DFT results

Crystal & Case & Method & Remark & Result \\
\hline
transition state in the aqueous cleavage of the Hf-O bond of Hf(OH)3-OY(OH)2(H2O) (a cluster model of doped or mixed HfO2) by acid hydrolysis with H3O⁺ & 3 further explicit waters, etchant at 1 mol/L, hydrolysis; at this point: Hf-O breaks and H transfer & B3LYP-D4/C-PCM & - & Hf–O distance to the leaving group 3.074 Å; absolute value of the imaginary frequency 94 cm-1 \\
aqueous Hf(OH)3-OTi(OH)3 & before any attack on the bond shown by the dash & B3LYP-D4/C-PCM & - & Hf–O distance to the leaving group 1.998 Å \\
gaseous HfO2 & name: hafnium dioxide & ωB97X-D3(BJ) & - & distance from the hafnium centre to a ligand oxygen atom 1.777 Å; bond angle ∠(O–Hf–O) 110 deg \\
the gas-phase protolysis HfCl4 + H2O2 → Hf(OOH)Cl3 + HCl & - & ωB97X-D3(BJ) & - & distance between the newly bonded Hf and O atoms in the first product 2.00 Å; BO_Mayer(Hf–O) of the new bond in product 1 1.27; Hirshfeld charge q(Hf) in the first product 0.67 e; d(H–Cl) of the new bond in the second product 1.28 Å; MBO of the newly formed H–Cl bond in product 2 0.99 \\
gaseous Hf(OiPr)2 & name: diisopropoxohafnium & ωB97X-D3(BJ) & - & distance from the hafnium centre to a ligand oxygen atom 1.903 Å; bond angle ∠(O–Hf–O) 142 deg \\
complex of Hf(CH3O)3(SiH3) with SiH3OCH3 resulting from gas-phase silyl group transfer between Hf(CH3O)4 and Si2H6 & S = 0 & ωB97X-D3(BJ) & - & interatomic distance R(Hf-O) for the bond cleaved during the reaction 2.21 Å; Mayer bond order of the Hf–O bond broken in the reaction 0.36; distance between the two Si atoms of the breaking bond 4.67 Å; Mayer bond order of the Si-Si bond cleaved in the reaction 0.00; distance between the Hf and Si atoms that become bonded in the reaction 2.73 Å; MBO(Hf–Si) for the bond formed during the reaction 0.89 \\
the second transition state in the aqueous cleavage of the Hf-O bond of Hf(OH)3-OHf(OH)3 (a cluster model of HfO2) by acetic acid & 3 further explicit waters, etchant at 1 mol/L, a path on which the metal first binds the new group; at this point: H transfer & B3LYP-D4/C-PCM & - & Hf–O distance to the leaving group 2.388 Å; absolute value of the imaginary frequency 676 cm-1 \\
transition state of the gas-phase reaction Hf(CH3O)3Cp + C6H5OH → Hf(OC6H5)(CH3O)2Cp + CH3OH & singlet path; second reactant: a molecular model of a phenolic hydroxyl; surface modeled: an oxidised carbon mask, or a resist & ωB97X-D3(BJ) & - & length of the Hf-O bond being cleaved 2.17 Å; Mayer bond order (MBO) of the Hf–O bond being broken 0.56; length of the H-O bond being cleaved 1.20 Å; Mayer bond order (MBO) of the H–O bond being broken 0.47; bond-forming Hf···O distance 2.33 Å; Hf–O Mayer bond order (forming bond) 0.39 \\
the third transition state in the aqueous cleavage of the Hf-O bond of Hf(OH)3-OHf(OH)3 (a cluster model of HfO2) by HF2⁻ & no further explicit waters, etchant at 1 mol/L, a path on which the metal first binds the new group; at this point: H transfer & B3LYP-D4/C-PCM & - & Hf–O distance to the leaving group 2.063 Å; absolute value of the imaginary frequency 1381 cm-1 \\
first transition state in the aqueous cleavage of the Hf-O bond of Hf(OH)3-OHf(OH)3 (a cluster model of HfO2) by HF2⁻ with NH4⁺ & 3 further explicit waters, etchant at 1 mol/L, its parts already together, a path on which the metal first binds the new group; at this point: Hf-F forms & B3LYP-D4/C-PCM & - & Hf–O distance to the leaving group 2.117 Å; absolute value of the imaginary frequency 77 cm-1; d(Hf–F) of the forming bond 3.125 Å; angle of the bond being formed to the leaving-group bond 71 deg \\
the third intermediate in the aqueous cleavage of the Hf-O bond of Hf(OH)3-OTi(OH)3 (a cluster model of doped or mixed HfO2) by HF2⁻ & 3 further explicit waters, etchant at 1 mol/L, a path on which the metal first binds the new group; at this point: with the bond whole and a new group other than water on the metal & B3LYP-D4/C-PCM & - & Hf–O distance to the leaving group 2.264 Å \\
transition state in the aqueous cleavage of the Hf-O bond of Hf(OH)3-OSi(OH)3 (a cluster model of a silicate of Hf) by OH⁻ & 3 further explicit waters, etchant at 1 mol/L, hydrolysis; at this point: Hf-O breaks & B3LYP-D4/C-PCM & - & Hf–O distance to the leaving group 3.282 Å; absolute value of the imaginary frequency 75 cm-1 \\
first intermediate in the aqueous cleavage of the Hf-O bond of Hf(OH)2F-OHf(OH)3 (a cluster model of HfO2) by H2O2 (keeping its O-O bond) & 3 further explicit waters, etchant at 1 mol/L, a path on which the metal first binds the new group; at this point: with the bond whole and a new group other than water on the metal & B3LYP-D4/C-PCM & - & Hf–O distance to the leaving group 2.151 Å \\
the second intermediate in the aqueous cleavage of the Hf-O bond of Hf(OH)3-OSi(OH)3 (a cluster model of a silicate of Hf) by HF & 3 further explicit waters, etchant at 1 mol/L, a path on which the metal first binds the new group; at this point: with the bond whole and a new group other than water on the metal & B3LYP-D4/C-PCM & - & Hf–O distance to the leaving group 2.388 Å; hafnium–fluorine distance in the new bond 2.016 Å; angle between the newly formed bond and the leaving-group bond 84 deg \\
gas-phase reaction Hf(N(CH3)2)3Cp + C6H5OH → Hf(OC6H5)(N(CH3)2)2Cp + HN(CH3)2 & second reactant: a molecular model of a phenolic hydroxyl; surface modeled: an oxidised carbon mask, or a resist & ωB97X-D3(BJ) & - & distance between the newly bonded Hf and O atoms in the first product 1.99 Å; BO_Mayer(Hf–O) of the new bond in product 1 0.92; Hirshfeld charge q(Hf) in the first product 0.65 e; d(H–N) of the new bond in the second product 1.01 Å; MBO of the newly formed H–N bond in product 2 0.98 \\
transition state of the gas-phase reaction HfCpCl3 + HOSiH2OSiH2OH → Hf(OSiH2OSiH2OH)Cl3 + CpH & singlet path, step 2 of 2; path: direct proton transfer from the second OH; second reactant: a molecular model of a pair of neighbouring silanols; surface modeled: silica & ωB97X-D3(BJ) & - & distance between the Hf and O atoms that become bonded in the reaction 2.18 Å; MBO(Hf–O) for the bond formed during the reaction 0.55; distance between the H and C atoms that become bonded in the reaction 1.10 Å; MBO(H–C) for the bond formed during the reaction 0.91; distance between the H and O atoms that become bonded in the reaction 1.22 Å; MBO(H–O) for the bond formed during the reaction 0.43 \\
transition state in the aqueous cleavage of the Hf-O bond of Hf(OH)3-OTi(OH)3 (a cluster model of doped or mixed HfO2) by acid hydrolysis with H3O⁺ & 3 further explicit waters, etchant at 1 mol/L, hydrolysis; at this point: Hf-O breaks & B3LYP-D4/C-PCM & - & Hf–O distance to the leaving group 3.226 Å; absolute value of the imaginary frequency 95 cm-1 \\
the second transition state in the aqueous cleavage of the Hf-O bond of Hf(OH)3-OHf(OH)3 (a cluster model of HfO2) by HF2⁻ & 1 further explicit water, etchant at 1 mol/L, a path on which the metal first binds the new group; at this point: Hf-F forms & B3LYP-D4/C-PCM & - & Hf–O distance to the leaving group 2.000 Å; absolute value of the imaginary frequency 90 cm-1; d(Hf–F) of the forming bond 3.124 Å; angle of the bond being formed to the leaving-group bond 75 deg \\
third intermediate in the aqueous cleavage of the Hf-O bond of Hf(OH)3-OZr(OH)3 (a cluster model of doped or mixed HfO2) by H2O2 (keeping its O-O bond) & 3 further explicit waters, etchant at 1 mol/L, a path on which the metal first binds the new group; at this point: with the bond whole and a new group other than water on the metal & B3LYP-D4/C-PCM & - & Hf–O distance to the leaving group 2.175 Å \\
product complex of the gas-phase reaction Hf(CH3O)(MeCp)2(CH3) + B(OH)(OSiH3)2 → Hf(OB(OSiH3)2)(MeCp)2(CH3) + CH3OH & singlet; second reactant: a molecular model of boron's hydroxyl; surface modeled: silica & ωB97X-D3(BJ) & - & interatomic distance R(Hf-O) for the bond cleaved during the reaction 3.97 Å; Mayer bond order of the Hf–O bond broken in the reaction 0.03; interatomic distance R(H-O) for the bond cleaved during the reaction 2.82 Å; Mayer bond order of the H–O bond broken in the reaction 0.00; distance between the Hf and O atoms that become bonded in the reaction 2.00 Å; MBO(Hf–O) for the bond formed during the reaction 0.83 \\
gas-phase reaction Hf(CH3O)(MeCp)2(CH3) + C6H5OH → Hf(OC6H5)(CH3O)(MeCp)(CH3) + MeCpH & second reactant: a molecular model of a phenolic hydroxyl; surface modeled: an oxidised carbon mask, or a resist; MeCpH: 1-methylcyclopentadiene & ωB97X-D3(BJ) & - & distance between the newly bonded Hf and O atoms in the first product 1.97 Å; BO_Mayer(Hf–O) of the new bond in product 1 0.94; Hirshfeld charge q(Hf) in the first product 0.69 e; d(H–C) of the new bond in the second product 1.11 Å; MBO of the newly formed H–C bond in product 2 0.92 \\
third transition state in the aqueous cleavage of the Hf-O bond of Hf(OH)3-OSi(OH)3 (a cluster model of a silicate of Hf) by HF & 3 further explicit waters, etchant at 1 mol/L, a path on which the metal first binds the new group; at this point: Hf-O breaks & B3LYP-D4/C-PCM & - & Hf–O distance to the leaving group 3.285 Å; absolute value of the imaginary frequency 62 cm-1 \\
gaseous Hf(OMe)3(OEt) & - & PBE0-D3(BJ) & - & d(Hf-O), centre to ligand 1.916 Å; q_IAO of the central Hf 1.57 e; q_Bader(Hf), central atom 2.69 e \\
gas-phase reaction HfCpCl3 + Si(OCH3)(OSiH3)3 → Hf(OSi(OSiH3)3)Cl3 + cyclo[CH(CH3)CHCHCHCH] & second reactant: a molecular model of a methoxy group; surface modeled: silica & ωB97X-D3(BJ) & - & distance between the newly bonded Hf and O atoms in the first product 1.91 Å; BO_Mayer(Hf–O) of the new bond in product 1 1.09; Hirshfeld charge q(Hf) in the first product 0.70 e; C–C bond distance (new bond, second product) 1.53 Å; Mayer bond index for the second product's new C-C bond 1.04; partial atomic charge (Hirshfeld) of the reaction-center C in product 2 -0.11 e \\
transition state of the gas-phase reaction Hf(CH3O)3Cp + SiH3OH → Hf(OSiH3)(CH3O)2Cp + CH3OH & singlet path; second reactant: a molecular model of a lone silanol, in its smallest model; surface modeled: silica & ωB97X-D3(BJ) & - & length of the Hf-O bond being cleaved 2.15 Å; Mayer bond order (MBO) of the Hf–O bond being broken 0.59; length of the H-O bond being cleaved 1.17 Å; Mayer bond order (MBO) of the H–O bond being broken 0.49; bond-forming Hf···O distance 2.28 Å; Hf–O Mayer bond order (forming bond) 0.45 \\
gas-phase reaction Hf(CH3O)3Cp + cyclo[CH2SiH2CH2SiH2] → Hf(CH2SiH2CH2SiH2OCH3)(CH3O)2Cp & second reactant: a molecular model of a carbosilane ring of two Si; surface modeled: a low-k organosilicate & ωB97X-D3(BJ) & the new group bends back onto the metal, which a surface may not allow; the bond is only partly broken in the product & r(Hf···O) in the product (cleaved bond) 2.24 Å; residual Hf···O Mayer bond order in the product after cleavage of that bond 0.38; length of the newly formed Hf–C bond in the product 2.24 Å; MBO of the newly formed Hf–C bond in the product 0.97; length of the newly formed Si–O bond in the product 1.73 Å; MBO of the newly formed Si–O bond in the product 0.81 \\
fifth transition state in the aqueous cleavage of the Hf-O bond of Hf(OH)3-OZr(OH)3 (a cluster model of doped or mixed HfO2) by H2O2 (keeping its O-O bond) & 3 further explicit waters, etchant at 1 mol/L, a path on which the metal first binds the new group; at this point: Hf-O breaks & B3LYP-D4/C-PCM & - & Hf–O distance to the leaving group 2.919 Å; absolute value of the imaginary frequency 104 cm-1 \\
gas-phase reaction HfCl4 + Si(OCH3)(OSiH3)3 → Hf(CH3O)Cl3 + SiCl(OSiH3)3 & second reactant: a molecular model of a methoxy group; surface modeled: silica & ωB97X-D3(BJ) & - & distance between the newly bonded Hf and O atoms in the first product 1.87 Å; BO_Mayer(Hf–O) of the new bond in product 1 1.17; Hirshfeld charge q(Hf) in the first product 0.71 e; d(Si–Cl) of the new bond in the second product 2.06 Å; MBO of the newly formed Si–Cl bond in product 2 1.12; partial atomic charge (Hirshfeld) of the reaction-center Si in product 2 0.57 e \\
reactant complex of the gas-phase reaction Hf(CH3O)(MeCp)2(CH3) + SiH3NHSiH3 → Hf(N(SiH3)2)(MeCp)2(CH3) + CH3OH & singlet; second reactant: a molecular model of an imide bridge; surface modeled: silicon nitride & ωB97X-D3(BJ) & - & interatomic distance R(Hf-O) for the bond cleaved during the reaction 1.99 Å; Mayer bond order of the Hf–O bond broken in the reaction 0.87; interatomic distance R(H-N) for the bond cleaved during the reaction 1.02 Å; Mayer bond order of the H–N bond broken in the reaction 0.88; distance between the Hf and N atoms that become bonded in the reaction 4.26 Å; MBO(Hf–N) for the bond formed during the reaction 0.00 \\
the first intermediate in the aqueous cleavage of the Hf-O bond of Hf(OH)3-OSi(OH)3 (a cluster model of a silicate of Hf) by HCl & 3 further explicit waters, etchant at 1 mol/L, its parts already together, a path on which the metal first binds the new group; at this point: with the bond whole and a new group other than water on the metal & B3LYP-D4/C-PCM & - & Hf–O distance to the leaving group 2.018 Å; hafnium–chlorine distance in the new bond 2.540 Å; angle between the newly formed bond and the leaving-group bond 167 deg \\
gaseous HfOCl2 & name: dichlorooxohafnium & ωB97X-D3(BJ) & - & R_Hf–O 1.741 Å; distance from the hafnium centre to a ligand chlorine atom 2.370 Å; bond angle ∠(Cl–Hf–Cl) 124 deg; Cl–Hf–O interatomic angle 115 deg \\
second intermediate in the aqueous cleavage of the Hf-O bond of Hf(OH)3-OSi(OH)3 (a cluster model of a silicate of Hf) by HCl & 3 further explicit waters, etchant at 1 mol/L, its parts already together, a path on which the metal first binds the new group; at this point: with the bond whole and a new group other than water on the metal & B3LYP-D4/C-PCM & - & Hf–O distance to the leaving group 2.344 Å; hafnium–chlorine distance in the new bond 2.555 Å; angle between the newly formed bond and the leaving-group bond 84 deg \\